Compound & Space group & System & Method & Remark & Result \\
\hline
IrPd$_{2}$Zn$_{5}$ & I4/mmm & (100) facet, thickness t = 9.7 Å & SCAN+rVV10 & doubtful & electronic density of states near the Fermi level (within about 0.2 eV) 0.360 states/eV per atom \\
Ag$_{4}$TeSe$_{5}$ & I4/m & (110) facet, thickness t = 18.5 Å & rMS-RPBEl & - & electronic density of states near the Fermi level (within about 0.2 eV) 0.483 states/eV per atom \\
Nb2Au & P4/nmm & (100) surface, 10.1 Å film & GGA-PBEsol & - & electronic density of states near the Fermi level (within about 0.2 eV) 0.956 states/eV per atom \\
Pd$_{2}$AgSb & Fm$\bar{3}$m & (110) facet, thickness t = 11.4 Å & AM05 & - & electronic density of states near the Fermi level (within about 0.2 eV) 0.517 states/eV per atom \\
Sc$_{3}$Zn$_{7}$Ga$_{2}$ & C2/m & (100) facet, thickness t = 8.5 Å & HSE06 & - & electronic density of states near the Fermi level (within about 0.2 eV) 0.427 states/eV per atom \\
MgLaNi2Ga2 & P-3m1 & - & LDA & - & electronic density of states near the Fermi level (within about 0.2 eV) 0.630 states/eV per atom \\
Co$_{6}$Ni$_{3}$Cu & Amm2 & - & HSEsol & - & electronic density of states near the Fermi level (within about 0.2 eV) 0.230 states/eV per atom; spin polarization ratio near the Fermi energy -8.33 %; highest spin moment of any atom 2.147 μB \\
GeSbTe3 & R3m & - & rVV10 & - & electronic density of states near the Fermi level (within about 0.2 eV) 0.625 states/eV per atom \\
MgVRu$_{2}$ & P4/mmm & - & HSE06 & - & electronic density of states near the Fermi level (within about 0.2 eV) 0.454 states/eV per atom; average Fermi velocity 5.245 10⁵ m/s \\
Ta$_{5}$NbMo$_{6}$ & Immm & (001) facet, thickness t = 6.8 Å & r²SCAN+SOC & - & electronic density of states near the Fermi level (within about 0.2 eV) 1.015 states/eV per atom \\
Mn4Co3Ni & I4/mmm & (100) surface, 8.0 Å film & HSE06 & - & electronic density of states near the Fermi level (within about 0.2 eV) 0.286 states/eV per atom; spin polarization ratio near the Fermi energy -10.17 %; highest spin moment of any atom 3.961 μB \\
PdAuIn$_{4}$ & P4/mmm & - & LDA (VWN) & - & electronic density of states near the Fermi level (within about 0.2 eV) 0.353 states/eV per atom \\
Sc$_{4}$Pt$_{2}$CuZn & R$\bar{3}$m & - & r²SCAN & - & electronic density of states near the Fermi level (within about 0.2 eV) 0.552 states/eV per atom \\
Hf$_{3}$PTe$_{3}$ & P2$_{1}$/m & (010) facet, thickness t = 7.6 Å & GGA-PBEsol & doubtful & electronic density of states near the Fermi level (within about 0.2 eV) 0.466 states/eV per atom \\
Ir$_{2}$Cu$_{3}$Al$_{3}$ & P3m1 & - & r²SCAN & - & electronic density of states near the Fermi level (within about 0.2 eV) 0.310 states/eV per atom \\
CaLa2Zn & Immm & - & HSE03 & - & electronic density of states near the Fermi level (within about 0.2 eV) 0.770 states/eV per atom; average Fermi velocity 3.864 10⁵ m/s \\